According to r²SCAN, C on N's site next to Ge on Al's site in wurtzite AlN (space group P63mc) (charge -2) (remark: such values missed their lab check, which had only other elements) has an Al 2p binding-energy shift from the defect-free crystal in the initial-state approximation (average of 3 atoms 2.5 Å from the defect center) of -1.22 eV, a defect-induced change in the 2p binding energy of one aluminum atom 3.2 Å from the center of the defect (initial-state model, relative to the perfect crystal) of -0.82 eV, an Al 2p binding-energy shift from the defect-free crystal in the initial-state approximation (average of 2 atoms 3.6 Å from the defect center) of -0.95 eV and an Al 2p binding-energy shift from the defect-free crystal in the initial-state approximation (average of 2 atoms 3.7 Å from the defect center) of -0.80 eV. According to r²SCAN, the Ge_Al-Ca_Al associate in α-aluminum(III) oxide (space group #167) (charge 0) (remark: such values missed their lab check, which had only other elements) has an Al 2p binding-energy shift from the defect-free crystal in the initial-state approximation (average of 2 atoms 2.9 Å from the defect center) of -0.04 eV and an Al 2p binding-energy shift from the defect-free crystal in the initial-state approximation (average of 3 atoms 3.0 Å from the defect center) of 0.01 eV. At the r²SCAN level, the O_As-C_As associate in zinc-blende aluminium arsenide (charge 0) (remark: such values missed their lab check, which had only other elements; one k-point can split like atoms by about 0.3 eV) shows a defect-induced change in the 2p binding energy of one aluminum atom 5.9 Å from the center of the defect (initial-state model, relative to the perfect crystal) of -0.14 eV.